Formula  Space group  System  Method  Remark  Result
a-In–Ga–Zn–O with cation ratio In:Ga:Zn = 1:3:2  -  O atom (neighbours Ga at 1.83 Å (which has 4 O), Zn at 1.97 Å (3 O), In at 2.12 Å (5 O); H at 2.08 Å; 2.08 Å from the defect) at an O vacancy holding two H (charge +1; as two H on metals; the missing O was bonded to 1 In, 1 Ga and 2 Zn; nearest metals Ga at 1.7 Å, Zn at 1.9 Å, Zn at 2.3 Å, In at 2.8 Å and Zn at 3.5 Å)  LAK on r²SCAN geometries  a learned potential made the glass; this form is never the stable one in HSE06  ¹⁷O isotropic hyperfine coupling constant -116 MHz; ¹⁷O hyperfine principal value (smallest in magnitude) -81.0 MHz; principal value of A(¹⁷O) with the second-largest magnitude -81.0 MHz; largest-magnitude principal value of the ¹⁷O hyperfine tensor -184 MHz
alpha-quartz SiO2  P3221  F on O's site next to Mg on Si's site, charge 0, spin 1/2, about C1 symmetry, nucleus: Si with 4 O at 1.59 to 1.67 Å, 1.67 Å from the atom with the most spin  r²SCAN on HSE06 geometries  HSE06, which gave the structure, may spread the hole too far; the isotropic part lacks core polarization  ²⁹Si isotropic hf coupling (A_xx + A_yy + A_zz)/3 30.3 MHz; anisotropic ²⁹Si hyperfine constant b (A∥ = a + 2b) -0.58 MHz
Sr + Mo system (two neutral atoms in free space)  -  zero of energy at infinitely separated atoms, lowest electronic state obtained  scalar-relativistic Hartree-Fock  not checked against measurements  interaction energy at a separation of 0.8 Å 499.8 eV; interaction energy at a separation of 0.9 Å 319.5 eV; interaction energy at a separation of 1 Å 206.7 eV; interaction energy at a separation of 1.1 Å 134.7 eV; interaction energy at a separation of 1.2 Å 89.31 eV; interaction energy at a separation of 1.3 Å 60.25 eV
NH₂/NH-terminated β-Si₃N₄(0001) with 6.0 NH₂ nm⁻² and 6.0 NH nm⁻²  -  Cl atom (in Cl3Si; bonded to Si; one of 3 alike) of the adsorbed product of the step N-H* + SiCl4 → N-SiCl3* + HCl, adsorption density 0.67 nm⁻²  HSE06 ΔSCF on r²SCAN+rVV10 geometries  its lab check passed, but had no case like this; the product may have lower forms  Cl 2p3/2 binding energy (referenced to the vacuum level of the adsorbate-free surface, calibrated to one measured line) 204.57 eV
bare bixbyite In2O3(111)  -  reaction InCl3(PMe3)2* + 3 H* (on O) → In vacancy holding 3 H + InCl3(PMe3)2(g) at a top In atom (originally bonded to 5 O), 1.78 nm² cell  RPBE//r²SCAN+rVV10  not checked against measurements; a state may be metastable  energy to desorb the etch product -0.31 eV
gas-phase dissociation IrMe(CO)⁺ → Ir(CO) + CH3⁺  -  -  ωB97M-V//ωB97X-D3(BJ)  not checked against measurements  dissociation energy D_0 4.19 eV
wurtzite Al₀.₇₅Sc₀.₂₅N with substitutional Si (2.08% of cations) and substitutional C (2.08% of anions)  -  relaxed lattice parameters and positions (zero stress), one Al₃₅Sc₁₂SiCN₄₇ SQS, no configurational averaging  r²SCAN+rVV10  -  mean Born effective charge of aluminum at right angles to the c axis 2.61 e; mean BEC of Al along c 2.74 e; mean Born effective charge of scandium at right angles to the c axis 3.01 e; mean BEC of Sc along c 3.27 e; mean Born effective charge of silicon at right angles to the c axis 2.97 e; mean BEC of Si along c 3.21 e
3-atom Sn cluster on bare β-Mo₂N(001)  -  most stable cluster geometry obtained, surface reaction not included  GGA-PBEsol  the same calculation in r2SCAN+rVV10 missed its lab check  cluster binding energy per atom vs. separated adatoms on the surface (positive = bound) -0.17 eV; dissociation energy for loss of one atom as an isolated adatom 0.14 eV
monoclinic ZrO2  P21/c  Te on O's site, on the O site with 3 Zr neighbours at a mean 2.09 Å, net spin 0 μB at charge +2 and 1 μB at charge +1, in a metastable form at charge +1  DD-r²SCAN + one-dimensional multiphonon theory with HSE06 coupling  it has rearranged away from the named sites; one charge is never the lowest (negative U); from an extrapolated curve; near or past the s-wave limit, so it only shows fast capture; depends on where the coupling is taken; such values missed their lab check badly, and real capture can be far faster  direct multiphonon electron capture cross-section at 300 K, charge state +2 1.8e-14 cm²
a-In-Zn-O (cation ratio In:Zn = 2:1)  -  Zn atom (bonded to 4 O; to 5 O without the defect; 3.32 Å from the defect) at an O vacancy holding one H (charge +1; as H on metal; the missing O was bonded to 3 In and 1 Zn; nearest metals Zn at 2.2 Å, In at 2.2 Å, In at 2.3 Å, In at 2.3 Å and Zn at 3.4 Å)  LAK on r²SCAN geometries  such values missed their lab check; a learned potential made the glass; the sign means little, as η is near 1  ⁶⁷Zn quadrupolar coupling constant C_Q 14.8 MHz
gas-phase dissociation AcOnBu → CH3CH2CH2CH2OCO + CH3  -  parent molecule: butyl acetate  ωB97M-V//ωB97X-D3(BJ)  not checked against measurements  0 K bond dissociation energy 4.04 eV
ethylenediamine-promoted hydrolytic cleavage of the Si–N bond of Si(OH)₃-NH₂ (a cluster representing silicon nitride) in water  -  microsolvated by 3 extra waters, 1 mol/L etchant, associative route  PBE0-D3(BJ)/SMD//B3LYP-D4  this method missed its lab check; in ωB97M-V/SMD it lies below a neighboring minimum, so is no barrier from that side  Gibbs free energy change from the isolated reactants to the second transition state (hydrogen transfer) at 25 °C -1.8 kJ mol⁻¹
a-In–Ga–Zn–O with cation ratio In:Ga:Zn = 3:1:2  -  Zn atom (neighbours O at 1.89, 1.97 and 2.07 Å; H at 1.62 Å; nearest metal Zn at 2.62 Å; 1.62 Å from the defect) at an O vacancy holding two H (charge 0; as two H on metals; the missing O was bonded to 2 In, 1 Ga and 1 Zn; nearest metals In at 2.1 Å, In at 2.1 Å, Ga at 2.3 Å, Zn at 2.8 Å and Ga at 3.3 Å)  LAK on r²SCAN geometries  such values missed their lab check; a learned potential made the glass; includes a lasting rearrangement of the glass  ⁶⁷Zn quadrupolar coupling constant C_Q 36.1 MHz; EFG asymmetry parameter η 0.24
Cu2Cd Laves phase  P63/mmc  -  RPBE + Boltzmann transport  the same calculation in r2SCAN missed its lab check  electron mean free path λ along a at 295 K, from the ρλ product and the phonon-limited resistivity 13.6 nm; EMFP at 295 K, ∥ c (ρλ product / phonon-limited resistivity) 13.0 nm; λ_e along a (current-weighted, T = 295 K) 15.1 nm; λ_e along c (current-weighted, T = 295 K) 13.8 nm
InGaZnO4  P2/m  Ag migration by the interstitial mechanism, with its cations ordered, path: the lowest for long-range travel along one line, charge +1  r2SCAN meta-GGA  not checked against measurements  activation barrier for hopping 0.39 eV
the gas-phase reaction LaCp2(NiPr2) → LaCp2 + NiPr2  -  -  r²SCAN-D4//PBE0-D3(BJ)  not checked against measurements  reaction enthalpy for bond cleavage at 298 K 325.8 kJ mol⁻¹
nitrogen substituting for oxygen in amorphous indium gallium zinc oxide (In:Ga:Zn = 2:1:3)  -  on a threefold-coordinated O site with Zn (1.88, 1.92 Å) and In (2.04 Å) neighbors in the pristine host  r2SCAN meta-GGA  a learned potential made the glass; not checked against measurements, and a related check on crystals missed; a single hole may be bound too weakly; one site in one model; includes a lasting rearrangement of the glass  effective Hubbard correlation energy U of the defect -0.05 eV
a 4-layer stack of BN in Ab Bc Cb Ba stacking  -  sites lettered from the bottom, anions in capitals  r²SCAN+rVV10  not checked against measurements  change in average atomic-site electrostatic potential from layer 1 to layer 2 (numbered from the bottom up) 141.9 mV; electron transfer into layer 2 from the underlying layer 1 -3.28 ×10¹² cm⁻²; change in average atomic-site electrostatic potential from layer 2 to layer 3 (numbered from the bottom up) 4.5 mV; electron transfer into layer 3 from the underlying layer 2 0.02 ×10¹² cm⁻²; change in average atomic-site electrostatic potential from layer 3 to layer 4 (numbered from the bottom up) 91.3 mV; electron transfer into layer 4 from the underlying layer 3 -2.96 ×10¹² cm⁻²
monoclinic HfO₂  -  chromium substitutional on hafnium (Cr_{Hf}), total magnetic moment 1 μB for q = +1 and 2 μB for q = 0  r2SCAN meta-GGA  from an extrapolated curve; such values missed their lab check  lattice relaxation energy in charge state +1, starting from the relaxed structure of charge state 0 0.81 eV; Huang–Rhys S of the final charge state +1 after a vertical transition at the geometry of charge state 0 22
elementary step AlH(CH₃)Br* + * → AlH(CH₃)* + Br* on Al₃Ta(110) with Al termination  -  -  RPBE//rev-vdW-DF2  no saddle was found on the path; the top lies below the separated reactants or products  E_a along the proposed path (from the adsorbed reactant) 0.28 eV; peak energy of the proposed reaction pathway with respect to the gaseous reactant -1.09 eV
the reaction AlHCl* → AlH* + Cl* on Mo(110)  -  -  rev-vdW-DF2  this method missed its lab check; further bonds break past the saddle  activation barrier relative to the adsorbed reactant 0.34 eV
reaction Cu(dmap)2* → Cu(CH3N(CH3)CH2C(CH3)O)(dmap)* + H* on Al-terminated θ-CuAl2(001) precovered with 5.5 CH3 per nm²  -  1.83 nm² cell, dmap: 1-dimethylamino-2-propoxide  RPBE//rev-vdW-DF2  the surface itself rearranges; the layer rearranges into a higher form than its reference, and a lower one may exist; it binds differently on the clean surface  ΔE_TS relative to the clean surface (gas-phase reference for both) 2.80 eV
a-In-Zn-O (cation ratio In:Zn = 1:3)  -  O atom (bonded to 2 In and 2 Zn; 2.89 Å from the defect) at an O vacancy (charge 0; the missing O was bonded to 2 In and 2 Zn; nearest metals Zn at 1.6 Å, Zn at 1.8 Å, In at 1.9 Å, In at 2.8 Å and Zn at 2.9 Å)  HSE06 on r²SCAN geometries  such values missed their lab check; a learned potential made the glass  ¹⁷O NMR quadrupolar coupling parameter C_Q -3.14 MHz
water-induced Si–C bond scission in aqueous Si(NH₂)₃-CH₂SiH₃ (a molecular model of SiCN)  -  model with 3 extra explicit waters, reacting associatively in pure water  B3LYP-D4/C-PCM  this method missed its lab check; probably overstates the barrier, as another protonated group would leave first  Gibbs energy change at 25 °C on going from the structure at the foot of the ωB97M-V barrier to the one at its top 153.0 kJ mol⁻¹
Si(110), with one H on each top Si atom, after replacing 0.8 H per nm² by F  -  removal of one surface atom as SiF(g), 1.25 nm² cell  RPBE//r²SCAN+rVV10  not checked against measurements; an upper bound  energy required for removal at the least strongly held site found, any ligands being taken from the surface 4.68 eV
alpha-quartz GeO₂  -  chromium substitutional on germanium (Cr_{Ge})  r²SCAN with HSE06 band edges  this method missed its lab check on levels  zero-phonon line (ZPL) for electron capture at q = +1 2.90 eV; E_rel (e⁻ capture at q = +1) 1.04 eV; ⟨ħω⟩ (e⁻ capture, initial q = +1) 101 meV; lower-bound Huang-Rhys factor for capture of an electron by the defect with charge +1 10.2; classical nonradiative multiphonon (NMP) barrier for electron capture in charge state +1 0.84 eV; luminescence band width at 300 K for capture of an electron by the defect with charge +1 0.78 eV
rhombohedral Pd₄La₃  R3̄, rhombohedral  r²SCAN geometry  LAK + Boltzmann transport with a constant mean free path  not checked against measurements  Δρ_⊥/ρ_0 (orbital, averaged over three axes, Bλ = 100 T·nm) 3.7 %; Δρ_⊥/ρ_0 (orbital, averaged over three axes, Bλ = 1000 T·nm) 94 %; orbital LMR at B × MFP = 100 T nm (mean of three axes) 2.0 %; orbital LMR at B × MFP = 1000 T nm (mean of three axes) 39 %
gas-phase dissociation Mo(EtCp)(CO)⁻ → Mo(CO)⁻ + EtCp  -  -  ωB97M-V//ωB97X-D3(BJ)  not checked against measurements; a ground state's spin is unsure; spin-contaminated  dissociation energy D_0 3.93 eV
lone ruthenium (Ru) atom on free-standing pristine monolayer 1H-MoS₂, lattice stretched 6% in both in-plane directions  -  adatom at its binding site  r²SCAN+rVV10  this method missed its lab check  distance from the sheet's mid-plane 2.62 Å
gaseous MoO2F2  -  partial pressure 10 Pa in 100 Pa of N₂  CCSD(T)//PBE0-D3(BJ)  not checked against measurements  log10 of the equilibrium monomer fraction at 100 °C, per formula unit 0.0; log10 of the equilibrium monomer fraction at 200 °C, per formula unit 0.0; log10 of the equilibrium monomer fraction at 300 °C, per formula unit 0.0; log10 of the equilibrium monomer fraction at 400 °C, per formula unit 0.0
a-In–Ga–Zn–O with cation ratio In:Ga:Zn = 2:2:1  -  O atom (bonded to 1 In, 1 Ga and 2 Zn; 3.93 Å from the defect) at interstitial H (charge -1; as H on metal; nearest metals Zn at 1.6 Å, In at 2.3 Å, In at 2.6 Å, Ga at 3.4 Å and In at 3.6 Å)  LAK on r²SCAN geometries  such values missed their lab check; a learned potential made the glass; usually not the lowest form at this charge  ¹⁷O NMR quadrupolar coupling parameter C_Q -3.49 MHz
hexagonal TaSi₂  P6₂22, hexagonal  neutral tantalum vacancy (V_{Ta})  RPBE on r²SCAN geometries  not checked against measurements  formation energy with μ_Ta = E_bulk(Ta) 2.99 eV